Simulation summary

According to B2GP-PLYP-D3(BJ)//ωB97X-D3(BJ), gaseous LuH3 (name: lutetium trihydride) (remark: not checked against measurements) has a VIE of 9.54 eV, an adiabatic ionization energy (rearranged cation) of 7.38 eV, a vertical electron affinity EA_v of 0.34 eV, an EA_ad of 0.78 eV and a vertical electron detachment energy of the anion of 0.94 eV.
According to r2SCAN-D4//ωB97X-D3(BJ), gaseous WPhF5 (name: pentafluoro(phenyl)tungsten) (remark: not checked against measurements) has a VIE of 9.63 eV, an adiabatic ionization energy (rearranged cation) of 9.46 eV, a vertical electron affinity EA_v of 2.23 eV, an EA_ad of 2.70 eV and a vertical electron detachment energy of the anion of 3.09 eV.
At the r2SCAN-D4//ωB97X-D3(BJ) level, gaseous AlF3(NHMe2) (name: (dimethylamine)trifluoroaluminium) (remark: not checked against measurements) shows a VIE of 11.46 eV and an adiabatic ionization energy (cation is a weakly bound complex of fragments) of 9.48 eV.
According to B2GP-PLYP-D3(BJ)//ωB97X-D3(BJ), gaseous InMe2(NEt2) (name: (diethylamido)dimethylindium) (remark: not checked against measurements) has a VIE of 7.33 eV, an IP_ad of 6.75 eV, an EA_ad of 0.27 eV and a vertical electron detachment energy of the anion of 1.03 eV.
At the PBE0-D3(BJ)//ωB97X-D3(BJ) level, gaseous SiMe(OH) (name: hydroxo(methyl)silicon) (remark: not checked against measurements) shows a VIE of 8.41 eV and an IP_ad of 8.01 eV.
At the ωB97M-V//ωB97X-D3(BJ) level, gaseous ReO2Cl3 (name: trichlorodioxorhenium) (remark: not checked against measurements) shows a VIE of 11.08 eV, an IP_ad of 10.44 eV, a vertical electron affinity EA_v of 3.62 eV, an EA_ad of 4.03 eV and a vertical electron detachment energy of the anion of 4.42 eV.
At the CCSD(T)//ωB97X-D3(BJ) level, gaseous InMe3(PH3) (name: trimethyl(phosphine)indium) (remark: not checked against measurements) shows a VIE of 8.61 eV, an IP_ad of 7.64 eV, an electron affinity (adiabatic, anion in loosely held pieces) of 0.10 eV and an anion VDE (anion is a weakly bound complex of fragments) of 1.04 eV.
At the B2GP-PLYP-D3(BJ)//ωB97X-D3(BJ) level, gaseous TaCl4(NH2) (name: amidotetrachlorotantalum) (remark: not checked against measurements) shows a VIE of 10.65 eV, an IP_ad of 9.45 eV, a vertical electron affinity EA_v of 1.83 eV, an EA_ad of 2.09 eV and a vertical electron detachment energy of the anion of 2.35 eV.